Computed values

Calculations on Al6O [R-3m] with PET-OMAD-S (machine-learned potential) yield a frequency of the lowest Γ-point optical mode (negative values denote imaginary frequencies) of 106.9 cm-1. With rSCAN, we obtain for hcp Al [P63/mmc] (at a pressure of 5 GPa) a density of states within about 0.2 eV of the Fermi energy of 0.375 states/eV per atom and a Fermi-surface average of v_F of 15.10 10⁵ m/s. With GGA-PBEsol, we obtain for Sn4WC5 [P3m1] a formation enthalpy of 0.8 eV per atom. With r²SCAN, we obtain for VZr2Hf3N6 [P3m1] (biaxial ε_∥ = +1%, (0001) plane) an a of 3.136 Å, a unit cell dimension c of 16.15 Å, a crystallographic density D_x of 10.30 g/cm³, a ⟨d_NN⟩ of 2.245 Å, a minimum first-shell distance around Hf of 2.254 Å and a d_max from Hf to its first coordination shell of 2.273 Å. With GGA-PBEsol, we obtain for Al4NiPtCu2 [Pmmm] a cell volume per atom of 13 Å³/atom. With GGA-PBEsol, we obtain for UCu4O5 [I4/m] a frequency of the lowest Γ-point optical mode (negative values denote imaginary frequencies) of -144.8 cm-1. With MS2, we obtain for LT-PtTiGe (shear strain of +2.4% between the [001] and [110] directions) (remark: doubtful) an average electron effective mass of 0.58 mₑ. Calculations on Ta2Pt3S6Se4 [P3m1] with rev-vdW-DF2 yield a density of states within about 0.4 eV of the Fermi energy of 0.312 states/eV per atom.